Computed values

Crystal & System & Method & Remark & Result \\
\hline
amorphous SiO2 surface with an OH density of 4.1 nm⁻² & dicarbonyl(cyclopentadienyl)cobalt adsorbed on a full inhibitor layer of acetic acid (bound by AcOH + OH* → C2H3O2* + H2O; 3.4 per nm²), less one molecule per cell,, surface cell area 1.45 nm², p = 10 Pa & transition-state theory on HSE06-D3(BJ)//r2SCAN+rVV10 & not checked against measurements; one patch of a glass that a learned potential made; the slab has a lower form; with estimated vibrations & log₁₀ of the equilibrium fractional surface coverage of the undissociated molecule at 250 °C, reactions excluded -7.5 \\
H-passivated Ge(100)-2×1 with each dimer atom bonded to one H & (tert-butyl)phosphine adsorbed, surface cell area 1.28 nm², p = 10 Pa & transition-state theory on HSE06-D3(BJ)//r2SCAN+rVV10 & not checked against measurements & log₁₀ of the equilibrium fractional surface coverage of the undissociated molecule at 250 °C, reactions excluded -8.3 \\
a-HfO2 (F coverage: 6.7 nm⁻²) & MoCl5 adsorbed, surface cell area 1.19 nm², p = 10 Pa & transition-state theory on HSE06-D3(BJ)//r2SCAN+rVV10 & not checked against measurements; one patch of a glass that a learned potential made; the slab has a lower form & log₁₀ of the equilibrium fractional surface coverage of the undissociated molecule at 250 °C, reactions excluded 0.0 \\
clean (0001) facet of Ru & bis(ethylcyclopentadienyl)ruthenium adsorbed on a full inhibitor layer of FC6H4NH2 (bound by FC6H4NH2 → C6H5NF* + ½ H2; 2.5 per nm²), surface cell area 1.57 nm², p = 10 Pa & transition-state theory on r2SCAN+rVV10 & not checked against measurements; with estimated vibrations & log₁₀ of the equilibrium fractional surface coverage of the undissociated molecule at 250 °C, reactions excluded -6.7 \\
bare W(110) & dimethylbis(methylcyclopentadienyl)hafnium adsorbed on a full inhibitor layer of (dimethylamino)trimethylsilane (bound by SiMe3(NMe2) → SiC5H14N* + ½ H2; 2.0 per nm²), less one molecule per cell,, 1.48 nm² cell, gas at 10 Pa & transition-state theory on rev-vdW-DF2//r2SCAN+rVV10 & not checked against measurements; with estimated vibrations & log₁₀ of the equilibrium fractional surface coverage of the undissociated molecule at 250 °C, reactions excluded 0.0 \\
bare Pt(111) & H2O adsorbed on a full inhibitor layer of butylphosphonic acid (bound by BuPO3H2 → PC4H10O3* + ½ H2; 4.8 per nm²), 1.67 nm² cell, gas at 10 Pa & transition-state theory on optB88-vdW//r2SCAN+rVV10 & r2SCAN+rVV10 missed its lab check on layers' densities and losses & log₁₀ of the equilibrium fractional surface coverage of the undissociated molecule at 250 °C, reactions excluded -8.4 \\
native oxide of Co metal (wurtzite CoO(0001) model, 5.7 bridging OH groups per nm²) & (1-ethyl-1,4-cyclohexadiene)(ethylbenzene)ruthenium adsorbed, surface cell area 1.40 nm², p = 10 Pa & transition-state theory on optB88-vdW//r2SCAN+rVV10 & not checked against measurements; crowded by its periodic images; this method nearly closes the oxide's gap & log₁₀ of the equilibrium fractional surface coverage of the undissociated molecule at 250 °C, reactions excluded -4.1 \\
TiN(100) (clean surface) & Mo(CO)6 adsorbed on a full inhibitor layer of acetylacetone (enol) (bound by Hacac → C5H7O2* + ½ H2; 3.4 per nm²), surface cell area 1.78 nm², p = 10 Pa & transition-state theory on r2SCAN+rVV10 & not checked against measurements; its electronic state is in doubt; with estimated vibrations & log₁₀ of the equilibrium fractional surface coverage of the undissociated molecule at 250 °C, reactions excluded -9.6 \\
native oxide of molybdenum, modeled as amorphous MoO3 with 4.1 OH per nm² & MoCl5 adsorbed on a full inhibitor layer of acetic acid (bound by AcOH + OH* → C2H3O2* + H2O; 4.1 per nm²), less one molecule per cell,, surface cell area 1.46 nm², p = 10 Pa & transition-state theory on optB88-vdW//r2SCAN+rVV10 & not checked against measurements; a structure isn't fully relaxed; one patch of a glass that a learned potential made; the reference layer relaxed to a lower form; with estimated vibrations & log₁₀ of the equilibrium fractional surface coverage of the undissociated molecule at 400 °C, reactions excluded -6.2 \\
clean (111) facet of Cu & RuO4 adsorbed on a full inhibitor layer of thiophene (bound by thiophene → C4H3S* + ½ H2; 4.7 per nm²), surface cell area 1.48 nm², p = 10 Pa & transition-state theory on optB88-vdW//r2SCAN+rVV10 & not checked against measurements; it binds more strongly between the inhibitors; the adsorbed precursor is ionized, so this holds only at about one per cell; with estimated vibrations & log₁₀ of the equilibrium fractional surface coverage of the undissociated molecule at 250 °C, reactions excluded -3.1 \\
a-Si3N4 with 4.3 NH2/nm² and 4.3 NH/nm² & tricarbonyl(trimethylenemethane)ruthenium adsorbed on a full inhibitor layer of pinacolborane (bound by HBpin + H* → BC6H12O2* + H2; 1.7 per nm²), surface cell area 1.16 nm², p = 10 Pa & transition-state theory on ωB97M-V//r2SCAN+rVV10 & not checked against measurements; one patch of a glass that a learned potential made; the slab has a lower form; with estimated vibrations & log₁₀ of the equilibrium fractional surface coverage of the undissociated molecule at 250 °C, reactions excluded -8.3 \\
bare Rh(111) & MoO2Cl2 adsorbed on a full inhibitor layer of aniline (bound by aniline → C6H6N* + ½ H2; 3.0 per nm²), 0.99 nm² cell, gas at 10 Pa & transition-state theory on r2SCAN+rVV10 & not checked against measurements; r2SCAN+rVV10's magnetism here may be an artefact; with estimated vibrations & log₁₀ of the equilibrium fractional surface coverage of the undissociated molecule at 400 °C, reactions excluded -5.7 \\
(2×1) oxygen-covered Mo(110) surface (½ ML in threefold sites) & MoCl5 adsorbed on a full inhibitor layer of aniline (bound by aniline → C6H6N* + ½ H2; 3.9 per nm²), less one molecule per cell,, surface cell area 1.82 nm², p = 10 Pa & transition-state theory on rev-vdW-DF2//r2SCAN+rVV10 & not checked against measurements; the adsorbed precursor is ionized, so this holds only at about one per cell; with estimated vibrations & log₁₀ of the equilibrium fractional surface coverage of the undissociated molecule at 400 °C, reactions excluded -6.1 \\
bare Si-Co-Si-terminated CoSi2(111) surface & tricarbonyl(trimethylenemethane)ruthenium adsorbed on a full inhibitor layer of (dimethylamino)trimethylsilane (bound by SiMe3(NMe2) → SiC5H14N* + H*; 2.7 per nm²), surface cell area 1.10 nm², p = 10 Pa & transition-state theory on r2SCAN+rVV10 & not checked against measurements; with estimated vibrations & log₁₀ of the equilibrium fractional surface coverage of the undissociated molecule at 250 °C, reactions excluded -9.7 \\
disordered RuO2 layer on Ru(0001), with 3.8 OH per nm² (a model of ruthenium's native oxide) & tetrakis(dimethylamido)zirconium adsorbed, 1.57 nm² cell, gas at 10 Pa & transition-state theory on r2SCAN+rVV10 & not checked against measurements; includes a change of the surface's moments; includes a rearrangement of the surface; one patch of a glass that a learned potential made & log₁₀ of the equilibrium fractional surface coverage of the undissociated molecule at 250 °C, reactions excluded 0.0 \\